RePt3 [P63/mmc] | MS1 (remark: doubtful) | density of states within about 0.2 eV of the Fermi level: 0.857 states/eV per atom
Ba2TiSnO6 [P4/mmm], +1.5% uniaxial strain along [001], other dimensions held | r²SCAN | mean distance to the nearest neighbour: 2.184 Å | shortest distance from Sn to its first shell of neighbours: 2.037 Å | longest distance from Sn to its first shell of neighbours: 2.135 Å
Fe2MnPd [Fm-3m], at 20 GPa | HSE | density of states within about 0.2 eV of the Fermi level: 0.410 states/eV per atom | spin polarisation near the Fermi level: -52.99 % | largest spin moment on one atom: 3.413 μB
InBiS2 [C2/m], at 6 GPa | r²SCAN-L | density of states within about 0.2 eV of the Fermi level: 0.125 states/eV per atom